Calculations on SiGe [No. 44] with evGW0@r2SCAN yield a calculated energy band gap of 0.5 eV. In the lab, Si0.5Ge0.5 (alloy, amorphous) shows an optical gap of 1.45 eV (film, hydrogenated a-Si,Ge:H, about 50 at.% Ge, glow discharge, Tauc plot).
With HISS, we obtain for SnIn2Se5 [No. 1] a calculated energy band gap of 2.2 eV.
With r2SCAN, we obtain for Al2ZnPtCa [No. 107] a calculated energy band gap of 0.0 eV.
With r2SCAN, we obtain for scheelite-type YAsO4 [No. 88] a calculated energy band gap of 4.9 eV.
With HSE06, we obtain for Be2Ge2P3Sb [No. 5] (cell parameters taken from Be2Ge2P3As) a calculated energy band gap of 0.9 eV.
With HSE06, we obtain for Ag2NaCsSe2 [No. 164] a calculated energy band gap of 1.1 eV.
Calculations on NiAs-type AlAs (ε_[0001] = +2%, uniaxial) with r2SCAN yield a calculated energy band gap of 0.0 eV. Experimentally, unstrained AlAs (F-43m) has a band gap of 2.2 eV (298 K).
Calculations on InCaGe [No. 194] with r2SCAN yield a calculated energy band gap of 0.0 eV.
With HSE06+D3(BJ), we obtain for 1T-VS2 [P-3m1] (remark: doubtful) a calculated energy band gap of 0.3 eV.
With MN15, we obtain for PtZr2S6 [No. 164] (ε_[1-100] = +2%, uniaxial) a calculated energy band gap of 2.8 eV.
Calculations on Bi3Ba6IBr2 [No. 12] with HSE06 yield a calculated energy band gap of 1.5 eV.
Calculations on Al4Ir5Ge [No. 123] (ε_[110] = +2%, uniaxial) with WC yield a calculated energy band gap of 0.0 eV.